Computed values

compound  space group  case  theory  remark  result
ZnMg3S3Te  Pm  -  HSE06 hybrid DFT  -  computed direct band gap 2.901 eV; reciprocal of the direction-averaged inverse hole effective mass 0.406 m_e
potassium calcium tin sulfide (K2CaSn2S4)  C2/m  +2.4% isotropic strain within the (100) plane  DFT (PBEsol)  doubtful  ε(0) 17
Ga3BP3Sb  Amm2  -  PET-OMat-S (machine-learned potential)  -  Debye temperature from elastic wave velocities 396.2 K
ordered Sc0.5In0.5N  I41/amd  +0.75% isotropic strain within the (001) plane  PBEsol on HSE06 bands with spin–orbit coupling  doubtful  μ_h (300 K, directional average) 91.34 cm²/(V s); μ_h (strain-plane average, 300 K) 135.3 cm²/(V s); μ_h,⊥ (⊥ to strained plane, T = 300 K) 3.324 cm²/(V s)